At the r²SCAN+rVV10 level, one H2 molecule in glassy SnO2 (most favorable site in one cell, center to nearest glass atom 2.7 Å before insertion, shortest contact after insertion 2.45 Å for H–O) (remark: not checked against measurements; a learned potential made the glass; for the intact gas, which may also react with the glass) shows an insertion energy (from the gas phase, negative when bound) of -0.15 eV and a vibrational zero-point contribution to the solution energy E_sol of 0.09 eV.
At the DD-r²SCAN level, a C substitutional on Si adjacent to the H interstitial in alpha-quartz silicon dioxide (No. 154) (net magnetization 0 μB (q = +1), 1 μB (q = 0), metastable geometry for q = 0) (remark: one charge is never the lowest (negative U)) shows a trap level Et − Ev (+/0) of 6.71 eV and a trap depth Ec − Et (+/0) of 3.87 eV.